Calculated properties

| crystal | case | method | remark | quadrupolar coupling C_Q(²H) [MHz] | asymmetry η_Q of the quadrupole coupling tensor |
|---|---|---|---|---|---|
| low-density amorphous InGaZnO4 (4.75 g/cm³) | H atom (of a hydroxyl; nearest O at 0.965 and 2.89 Å; its O has In at 2.13 Å (which has 5 O), In at 2.14 Å (6 O)) at interstitial H (charge +1; as a hydroxyl; nearest metals In at 2.6 Å, In at 2.7 Å, Zn at 3.0 Å, Zn at 3.6 Å and Zn at 3.8 Å) | LAK on r2SCAN geometries | such values missed their lab check, which had only other elements; a learned potential made the glass | 0.309 | 0.06 |